DFT results

(100) CaYZn4 surface in Immm, #71, 8.8 Å slab / r²SCAN / N(E) within ~0.2 eV of EF 0.799 states/eV per atom
ScCu9Al2 in C2/m, #12, neutral interstitial O, 36-atom host supercell, chemical potentials taken from the elemental phases / BEEF-vdW (remark: doubtful: it includes the strain energy of another functional's geometry) / formation energy -3.08 eV
(100) BaVNiAs2 surface in I-4m2, #119, 4.0 Å slab / HSE06 / total magnetic moment per atom 0.20 μB per atom
(10-10) beta-NaN3 surface, 7.4 Å slab / rev-vdW-DF2 / calculated smallest valence-to-conduction band gap at the same k-point 0.960 eV
monoclinic Ga2S3 in Cc, #9, C substitutional on S (site 1 of 3), 1 out of 24 / r²SCAN / lattice parameter a 11.20 Å / lattice parameter b 6.421 Å / unit-cell parameter c 6.979 Å / average nearest-neighbor distance at the 3-coordinate dopant site 1.959 Å / ΔV_atom/V_atom -1.729 %
CsHS2O7 in P-1, P substituting for O (site 7 of 7), 1 in 28 / r²SCAN / total spin magnetic moment of the cell 1 μB / maximum spin magnetic moment on a single atom 0.450 μB
(010) ordered GaP0.8Sb0.2 surface in Cm, #8, 5.9 Å slab / HSE06 / average nearest-neighbor distance 2.373 Å / slab thickness between the outermost nuclei 4.855 Å / shortest nearest-neighbor distance 2.318 Å
CdGa4Bi4S in Cm, neutral Li interstitial, 30-atom cell, from the pure elements / LDA (remark: doubtful: it includes the strain energy of another functional's geometry) / formation energy -0.72 eV
Zr2PdAu3 in P4mm, #99, Li substitutional on Pd, 1 out of 4 / r²SCAN / substitution energy E_sub 1.30 eV
W2Ga2Al7 in C2/m / HSE06 (remark: doubtful: it includes the strain energy of another functional's geometry) / E_f -0.08 eV atom⁻¹
(110) V2Ir3Zn surface in P4/mmm, #123, 7.9 Å slab / r²SCAN+SOC / N(E) within ~0.2 eV of EF 0.926 states/eV per atom
TaMoS4 in Amm2, #38 / r²SCAN+D3(BJ) / volume per atom 18.7 Å³ per atom